DFT results

r²SCAN+rVV10 gives C16H22O2 (P-1) a stiffness coefficient c45 of -3.5 GPa, a stiffness coefficient c46 of -3.2 GPa and a stiffness coefficient c56 of 0.9 GPa.
r²SCAN+rVV10 gives SrNaI3 (P-6) a mean atoms-in-molecules (AIM) basin volume for Na of 11.0 Å3, a mean atoms-in-molecules (AIM) basin volume for Sr of 21.2 Å3 and a mean atoms-in-molecules (AIM) basin volume for I of 56.4 Å3.
r2SCAN gives Na2CdCl4 (Pbam) a cadmium 4d occupation number per atom of 10, a cadmium 4d band centre (filled states only, valence band top at zero) of -6.31 eV, a chlorine 3p occupation number per atom of 5.7 and a chlorine 3p band centre (filled states only, valence band top at zero) of -1.20 eV.
r2SCAN gives Pd3CrTi4 (P4/mmm) an imaginary dielectric function ε2 (interband only) at 0.5 eV of 105, an imaginary dielectric function ε2 (interband only) at 0.75 eV of 70, an imaginary dielectric function ε2 (interband only) at 1 eV of 39, an imaginary dielectric function ε2 (interband only) at 1.25 eV of 31, an imaginary dielectric function ε2 (interband only) at 1.5 eV of 24 and an imaginary dielectric function ε2 (interband only) at 2 eV of 18.